Computed values

amorphous Si3N4 with surface densities of 4.3 NH2 and 4.3 NH per nm², reaction N-H* + MoO2Cl2 → N-MoO2Cl* + HCl at a full inhibitor layer of pivalic acid (bound by tBuCOOH + NH2* → C5H9O2* + NH3; 3.4 per nm²), 1.16 nm² cell, gas at 10 Pa by transition-state theory on r²SCAN+rVV10 (remark: not checked against measurements; from a constrained structure, not a true saddle; its edge-sharing tetrahedra may be unusually reactive; one patch of a glass that a learned potential made; the final products' energy is unknown; the slab has a lower form; with estimated vibrations) -> common logarithm of the net per-site reaction rate in s⁻¹ at 250 °C, competition from other reactions ignored -29.6, common logarithm of the net per-site reaction rate in s⁻¹ at 400 °C, competition from other reactions ignored -23.1, common logarithm of the net per-site reaction rate in s⁻¹ at 550 °C, competition from other reactions ignored -18.9
a-SiO2 with a surface OH coverage of 4.1 per nm², reaction [C2H3O2]* + Ta(NMe2)5 → NMe2* + [C2H3O2]Ta(NMe2)4 (Ta(NMe2)5 = pentakis(dimethylamido)tantalum) at a full inhibitor layer of acetic acid (bound by AcOH + OH* → C2H3O2* + H2O; 3.4 per nm²), 1.45 nm² cell, gas at 10 Pa by transition-state theory on ωB97M-V//r²SCAN+rVV10 (remark: not checked against measurements; from a constrained structure, not a true saddle; one patch of a glass that a learned potential made; the slab has a lower form; with estimated vibrations) -> common logarithm of the net per-site reaction rate in s⁻¹ at 150 °C, competition from other reactions ignored -19.8, common logarithm of the net per-site reaction rate in s⁻¹ at 250 °C, competition from other reactions ignored -17.0, common logarithm of the net per-site reaction rate in s⁻¹ at 350 °C, competition from other reactions ignored -15.0
clean Ir(111) surface, reaction RuO4 → RuO3* + O*, 1.02 nm² cell, gas at 10 Pa by transition-state theory on rev-vdW-DF2//r²SCAN+rVV10 (remark: this method missed its lab check on sticking probabilities; a higher saddle may lie on the way; a lower, reacted state exists; an upper limit; no saddle was found) -> common logarithm of the net per-site reaction rate in s⁻¹ at 150 °C, competition from other reactions ignored 4.3, common logarithm of the net per-site reaction rate in s⁻¹ at 250 °C, competition from other reactions ignored 4.3, common logarithm of the net per-site reaction rate in s⁻¹ at 350 °C, competition from other reactions ignored 4.2, common logarithm of the net per-site reaction rate in s⁻¹ at 450 °C, competition from other reactions ignored 4.2
clean Mo(110) surface, reaction HfCl4 → HfCl4* (between the inhibitors) at a full inhibitor layer of trimethoxy(propyl)silane (bound by Si(nPr)(OMe)3 → SiC5H13O2* + CH2O* + ½ H2; 2.0 per nm²), 1.54 nm² cell, gas at 10 Pa by transition-state theory on rev-vdW-DF2//r²SCAN+rVV10 (remark: not checked against measurements; from a constrained structure, not a true saddle; the inhibitors move aside, over an unknown barrier; the top may be a constrained point on the way into the layer; with estimated vibrations) -> common logarithm of the net per-site reaction rate in s⁻¹ at 150 °C, competition from other reactions ignored -3.7, common logarithm of the net per-site reaction rate in s⁻¹ at 250 °C, competition from other reactions ignored -3.1, common logarithm of the net per-site reaction rate in s⁻¹ at 350 °C, competition from other reactions ignored -2.7
amorphous HfO2 surface with 6.7 OH groups per nm² following the reaction MoCl5 → MoCl4* + Cl*, reaction MoCl4* + H2 → MoHCl3* + HCl, 1.19 nm² cell, gas at 10 Pa by transition-state theory on ωB97M-V//r²SCAN+rVV10 (remark: not checked against measurements; one patch of a glass that a learned potential made) -> common logarithm of the net per-site reaction rate in s⁻¹ at 150 °C, competition from other reactions ignored -12.8, common logarithm of the net per-site reaction rate in s⁻¹ at 250 °C, competition from other reactions ignored -9.9, common logarithm of the net per-site reaction rate in s⁻¹ at 350 °C, competition from other reactions ignored -7.9, common logarithm of the net per-site reaction rate in s⁻¹ at 450 °C, competition from other reactions ignored -6.4
clean Ru(0001) surface, reaction RuO4 → RuO3* + O* at a full inhibitor layer of ethanethiol (bound by EtSH → C2H5S* + ½ H2; 6.3 per nm²), less one molecule per cell,, 1.57 nm² cell, gas at 10 Pa by transition-state theory on rev-vdW-DF2//r²SCAN+rVV10 (remark: not checked against measurements; an unconfirmed saddle; its electronic state is in doubt; the inhibitors move aside, over an unknown barrier; with estimated vibrations) -> common logarithm of the net per-site reaction rate in s⁻¹ at 150 °C, competition from other reactions ignored 4.3, common logarithm of the net per-site reaction rate in s⁻¹ at 250 °C, competition from other reactions ignored 4.3, common logarithm of the net per-site reaction rate in s⁻¹ at 350 °C, competition from other reactions ignored 4.2
clean Co(0001) surface, reaction Ru(EtCp)2 → Ru(EtCp)* + EtCp* (Ru(EtCp)2 = bis(ethylcyclopentadienyl)ruthenium) at a full inhibitor layer of butanethiol (bound by BuSH → C4H9S* + ½ H2; 6.1 per nm²), less one molecule per cell,, 1.47 nm² cell, gas at 10 Pa by transition-state theory on rev-vdW-DF2//r²SCAN+rVV10 (remark: not checked against measurements; a structure isn't fully relaxed; a surface atom is drawn up, over an unknown barrier; an inhibitor lifts off the surface, over an unknown barrier; from a constrained structure, not a true saddle; includes a rearrangement of the surface; the final products' energy is unknown; the inhibitors move aside, over an unknown barrier; with estimated vibrations) -> common logarithm of the net per-site reaction rate in s⁻¹ at 150 °C, competition from other reactions ignored -58.4, common logarithm of the net per-site reaction rate in s⁻¹ at 250 °C, competition from other reactions ignored -47.5, common logarithm of the net per-site reaction rate in s⁻¹ at 350 °C, competition from other reactions ignored -40.0
clean Cu(111) surface, reaction AlMe3 → AlMe2* + Me* (AlMe3 = trimethylaluminium) at a full inhibitor layer of acetic acid (bound by AcOH → C2H3O2* + ½ H2; 6.7 per nm²), less one molecule per cell,, 1.48 nm² cell, gas at 10 Pa by transition-state theory on r²SCAN+rVV10 (remark: not checked against measurements; from a constrained structure, not a true saddle; the inhibitors move aside, over an unknown barrier; the true top may be higher; with estimated vibrations) -> common logarithm of the net per-site reaction rate in s⁻¹ at 150 °C, competition from other reactions ignored 3.1, common logarithm of the net per-site reaction rate in s⁻¹ at 250 °C, competition from other reactions ignored 3.7, common logarithm of the net per-site reaction rate in s⁻¹ at 350 °C, competition from other reactions ignored 3.1
clean TiN(100) surface, reaction [C4H3S]* + Ru(tmm)(CO)3 → [C4H3S]Ru(tmm)(CO)2* + CO (Ru(tmm)(CO)3 = tricarbonyl(trimethylenemethane)ruthenium) at a full inhibitor layer of thiophene (bound by thiophene → C4H3S* + ½ H2; 3.9 per nm²), less one molecule per cell,, 1.78 nm² cell, gas at 10 Pa by transition-state theory on rev-vdW-DF2//r²SCAN+rVV10 (remark: not checked against measurements; an unconfirmed saddle; other bonds change too; with estimated vibrations) -> common logarithm of the net per-site reaction rate in s⁻¹ at 150 °C, competition from other reactions ignored -13.5, common logarithm of the net per-site reaction rate in s⁻¹ at 250 °C, competition from other reactions ignored -11.0, common logarithm of the net per-site reaction rate in s⁻¹ at 350 °C, competition from other reactions ignored -9.3
clean W(110) surface, reaction MoOCl4 → MoOCl3* + Cl* at a full inhibitor layer of bis(dimethylamino)dimethylsilane (bound by SiMe2(NMe2)2 → SiC4H12N* + C2H6N*; 1.3 per nm²), less one molecule per cell,, 1.48 nm² cell, gas at 10 Pa by transition-state theory on rev-vdW-DF2//r²SCAN+rVV10 (remark: not checked against measurements; an upper limit; its electronic state is in doubt; with estimated vibrations) -> common logarithm of the net per-site reaction rate in s⁻¹ at 250 °C, competition from other reactions ignored 4.2, common logarithm of the net per-site reaction rate in s⁻¹ at 400 °C, competition from other reactions ignored 4.1, common logarithm of the net per-site reaction rate in s⁻¹ at 550 °C, competition from other reactions ignored 4.1
bare C54-TiSi2(001), reaction SiMe3(NMe2) → SiMe3* + NMe2* (with further changes of bonds; SiMe3(NMe2) = (dimethylamino)trimethylsilane), 1.57 nm² cell, gas at 10 Pa by transition-state theory on rev-vdW-DF2//r²SCAN+rVV10 (remark: this method missed its lab check on sticking probabilities; includes a rearrangement of the surface; other bonds change too; the product can fall back, so it assumes a further step that takes 1 s; the slab has a lower form) -> common logarithm of the net per-site reaction rate in s⁻¹ at 150 °C, competition from other reactions ignored -1.7, common logarithm of the net per-site reaction rate in s⁻¹ at 250 °C, competition from other reactions ignored -2.5, common logarithm of the net per-site reaction rate in s⁻¹ at 350 °C, competition from other reactions ignored -4.3, common logarithm of the net per-site reaction rate in s⁻¹ at 450 °C, competition from other reactions ignored -5.7
a-Ta2O5 with a surface OH coverage of 4.7 per nm², reaction O-H* + MoF6 → O-MoF5* + HF, 1.27 nm² cell, gas at 10 Pa by transition-state theory on optB88-vdW//r²SCAN+rVV10 (remark: r2SCAN+rVV10 missed its lab check on sticking probabilities; a lower path may exist; a proton moves first, over the path's highest saddle; includes a surface proton's move; one patch of a glass that a learned potential made; other bonds change too; the slab has a lower form) -> common logarithm of the net per-site reaction rate in s⁻¹ at 150 °C, competition from other reactions ignored 4.2, common logarithm of the net per-site reaction rate in s⁻¹ at 250 °C, competition from other reactions ignored 4.2, common logarithm of the net per-site reaction rate in s⁻¹ at 350 °C, competition from other reactions ignored 4.0, common logarithm of the net per-site reaction rate in s⁻¹ at 450 °C, competition from other reactions ignored 3.7